Computed values

Compound	Case	Functional	Remark	Result
non-crystalline InGaZnO4 carrying 6.9 OH per nm² of surface	Cl atom (in Cl3Hf; bonded to Hf, and to Ga of the surface) of the adsorbed product of the step O-H* + HfCl4 → O-HfCl3* + HCl, adsorbed at an areal density of 0.86/nm²	HSE06 ΔSCF on r2SCAN+rVV10 geometries	not checked against measurements; one small patch, and a learned potential made the glass; the surface is metastable, as it has a lower form; the product may have lower forms	core-level Cl 2p3/2 binding-energy shift (relative to Cl bonded to Hf in gaseous HfCl4) -2.11 eV
HfO2(-111) (monoclinic, hydroxylated, 2.3 terminal OH nm⁻² + 2.3 bridging OH nm⁻²)	Cl atom (bonded to Al, and to Hf of the surface; one of 2 alike) of intact adsorbed AlCl3, adsorbed at an areal density of 0.76/nm²	r2SCAN ΔSCF on r2SCAN+rVV10 geometries	not checked against measurements	core-level Cl 2p3/2 binding-energy shift (relative to Cl bonded to Al in gaseous AlCl3) -2.61 eV; initial-state part of the Cl 2p3/2 shift (relative to Cl bonded to Al in gaseous AlCl3) -1.08 eV; final-state (screening) part of the Cl 2p3/2 shift (relative to Cl bonded to Al in gaseous AlCl3) -1.53 eV
clean Ru(0001)	Cl atom (bonded to Si, and to Ru of the surface; one of 3 alike) of intact adsorbed SiCl4, adsorbed at an areal density of 0.99/nm²	r2SCAN ΔSCF on r2SCAN+rVV10 geometries	not checked against measurements; at best metastable, as a reacted form is lower	core-level Cl 2p3/2 binding-energy shift (relative to Cl bonded to Si in gaseous SiCl4, after adding the adsorbate-free surface's work function) -0.93 eV; initial-state part of the Cl 2p3/2 shift (relative to Cl bonded to Si in gaseous SiCl4, after adding the adsorbate-free surface's work function) 1.81 eV; final-state (screening) part of the Cl 2p3/2 shift (relative to Cl bonded to Si in gaseous SiCl4, after adding the adsorbate-free surface's work function) -2.74 eV
NH2/H-terminated Si(100)-(2×1) (one of each per dimer, all NH2 on the same side of the dimer row)	Cl atom (bonded to Si of the surface) of reacted ClF3 (split into Cl (on Si) and 3 × F (on Si)), adsorbed at an areal density of 0.85/nm²	PBEsol ΔSCF on r2SCAN+rVV10 geometries	not checked against measurements; other products may be lower	core-level Cl 2p3/2 binding-energy shift (relative to Cl bonded to 3 F in gaseous ClF3) -8.50 eV